DFT results

Q: What does r2SCAN give for CsCu2Cl3 (Cmcm) (+4.5% biaxial strain in the (001) plane)?
A: The maximum distance from Cs to its first-shell neighbors is 3.624 Å and the lattice strain perpendicular to the (001) planes is -3.256 %.

Q: What does PBEsol give for Cs2 Mn1 S2 (Ibam) (-0.75% uniaxial strain parallel to [001])?
A: The maximum distance from Cs to its first-shell neighbors is 3.962 Å and the mean strain normal to the load axis is 0.206 %.

Task: estimate the LDA result for Cs2 S2 Zn1 (Ibam).
Answer: maximum distance from Cs to its first-shell neighbors 3.890 Å

Task: estimate the PBE result for Cs2 Mn1 Sn1 Te4 (Fddd) (+2.4% uniaxial strain parallel to [010]).
Answer: maximum distance from Cs to its first-shell neighbors 4.228 Å and mean strain normal to the load axis -0.576 %

Q: What does PBE give for Au2 Br5 Cl1 Cs2 (Fmm2)?
A: The maximum distance from Cs to its first-shell neighbors is 4.090 Å.

Q: What does PBEsol give for Cl3 Cs1 Sr1 (Cm) (-1.5% uniaxial strain parallel to [100]) (remark: doubtful)?
A: The maximum distance from Cs to its first-shell neighbors is 4.303 Å.

Q: What does PBEsol give for Br3 Cs2 I3 Sn2 (Cmmm) (-1% uniaxial strain parallel to [100])?
A: The maximum distance from Cs to its first-shell neighbors is 4.900 Å and the mean strain normal to the load axis is 0.120 %.

Task: estimate the PBEsol result for CsO (Immm) (+2% uniaxial strain along [001]).
Answer: maximum distance from Cs to its first-shell neighbors 3.107 Å and mean strain normal to the load axis -0.470 %

Q: What does PBE give for Cs1 F5 Pd2 (Imma)?
A: The maximum distance from Cs to its first-shell neighbors is 3.340 Å.

Q: What does PBE give for Cs1 I5 Pb1 Sn1 (Fmmm) (+1% uniaxial strain parallel to [010])?
A: The maximum distance from Cs to its first-shell neighbors is 4.237 Å and the mean strain normal to the load axis is -0.204 %.

Task: estimate the PBEsol result for Cs2 I2 Ni3 P2 (Fmm2) (ε_biax = -1% in the (100) plane).
Answer: maximum distance from Cs to its first-shell neighbors 3.828 Å and lattice strain perpendicular to the (100) planes 0.715 %

Q: What does PBEsol give for Cs1 Sb2 Se4 (P-1) (ε_biax = +3% in the (001) plane)?
A: The maximum distance from Cs to its first-shell neighbors is 4.396 Å and the lattice strain perpendicular to the (001) planes is -2.483 %.